DFT results

Calculations on Bi_Mo in MoP (P-6m2) (chemical-potential range limited by precipitation of the pure elements or by vacancies forming spontaneously, without other compounds as competing phases) with PBEsol on r2SCAN geometries (remark: not checked against measurements) yield a Bi impurity formation energy in the Mo-rich limit, referenced to bulk Bi of 5.98 eV and a Bi impurity formation energy in the P-rich limit, referenced to bulk Bi of 4.46 eV.